[HSE06 on r2SCAN geometries] a-InGaZnO (In:Ga:Zn = 1:3:6), Zn atom (neighbours O at 1.95, 2.02, 2.13 and 2.32 Å; H at 1.62 Å; nearest metal Ga at 2.76 Å; 1.62 Å from the defect) at an O vacancy holding one H (charge -1; as H on metal; the missing O was bonded to 2 Ga and 1 Zn; nearest metals Ga at 1.8 Å, Zn at 2.0 Å, Ga at 2.4 Å, Zn at 2.5 Å and Zn at 3.1 Å) (remark: such values missed their lab check; a learned potential made the glass; it may ionize in a larger cell; metals trap two of the electrons, and in HSE06 such forms are almost never as stable as charge +1; the sign means little, as η is near 1): ⁶⁷Zn NQCC (C_Q) = 19.0 MHz, asymmetry parameter η of the electric field gradient tensor = 0.99
[r2SCAN-D4/SMD//B3LYP-D4 with no outer waters and a literature proton hydration energy] aqueous half-reaction [Co(C6H5O7)(H2O)3] + e⁻ ⇌ [Co(C6H5O7)(H2O)3]⁻, ligand, in any protonation state: citrate (remark: the same calculation in ωB97M-V/SMD missed its lab check; the method's mean absolute error on like measurements is 0.26 V): standard redox potential (vs. SHE) = 0.47 V
[RPBE] Rh_ad on fcc Rh(210), in a larger cell of 180 sites, ideal cut (remark: not checked against measurements; this ideal face wouldn't be stable in equilibrium): ΔEf (bulk reference) = -0.04 eV
[DD-PBE0] interstitial molecular O2 in amorphous gallium zinc oxide (Ga:Zn = 2:1), at a site beside a void where it rests at charge 0 as a triplet O2 molecule, with O bonded to Zn at 2.44 Å, and O bonded to no metal (remark: a learned potential made the glass; not checked against measurements, and a related check on crystals missed; one site in one model): effective two-electron correlation energy (U_eff) = 0.18 eV